DFT-HSE06 gives a film, in (10$\bar{1}$0) orientation, of YPt$_2$Ga (about 11 Å thick (on the ordered crystal's own axes), with Pd for the outermost Pt) a work function of 3.4 eV.
r2SCAN+SOC gives Sr$_2$MgPt$_2$Sn$_3$(010) [Cm] (11.1 Å film) a work function of 3.8 eV.
r2SCAN+D3(BJ) gives NbTe$_3$ [P2$_1$/m] a lattice constant a of 5.899 Å, a lattice constant b of 3.700 Å, a lattice constant c of 10.07 Å, a density of 7.279 g/cm³, a mean distance to the nearest neighbour of 2.848 Å and a β of the conventional cell of 98.92 °.
DFT-r2SCAN gives GaB$_2$P$_2$Sb [P3m1] a volume of 17 Å³ per atom.
DFT-r2SCAN predicts that Ni$_5$Ge [Cmmm] has a density of states within about 0.2 eV of the Fermi level of 0.834 states/eV per atom, a spin polarisation near the Fermi level of -55.58 % and a largest spin moment on one atom of 0.501 μB.
sX-LDA predicts that CsHSe(11$\bar{2}$0) [R3m] (11.2 Å film) has a calculated band gap of 3.2 eV.
DFT (LDA) predicts that an As atom occupying an O lattice site (AsO) (site 3 of 4) in Li$_2$B$_4$O$_7$ [I4$_1$cd] (1 in 28) has a net spin moment of the cell of 1 μB and a largest spin moment on one atom of 0.178 μB.
DFT-PBEsol predicts that a Ba atom occupying a Sr lattice site (BaSr) in Sr$_3$FeN$_3$ [P6$_3$/m] (1 in 12) has a density of states within about 0.4 eV of the Fermi level of 0.351 states/eV per atom, a net spin moment of the cell of 0.026 μB and a largest spin moment on one atom of 1.442 μB.
DFT-HSE06 gives a neutral Ni vacancy (VNi) in Cs$_2$Pt$_2$NiSe$_4$ [Fmmm] (36-atom cell) a calculated widest gap near the Fermi level of 1.127 eV, a calculated gap between filled and empty levels of 0.501 eV, a net spin moment of the cell of 2 μB and a largest spin moment on one atom of 0.265 μB.
DFT-r2SCAN predicts that a Si atom occupying an As lattice site (SiAs) in a sheet of MnAsS$_4$ (1 in 6) has a density of states within about 0.4 eV of the Fermi level of 0.166 states/eV per atom, a spin polarisation near the Fermi level of -1.92 %, a net spin moment of the cell of 13.89 μB and a largest spin moment on one atom of 2.839 μB.
PET-MAD-S 1.6+D3(BJ) (machine-learned potential) predicts that FrRb$_2$TaTe$_4$ [I$\bar{4}$2m] has a lowest optical phonon at the zone centre (negative if imaginary) of 27.25 cm⁻¹.
DFT-HSE06 gives a neutral P vacancy (VP) (site 2 of 2) in In$_4$NP$_3$ [Amm2] (32-atom cell, from the pure elements) (remark: doubtful: it includes the strain energy of another functional's geometry) a formation energy of 1.7 eV.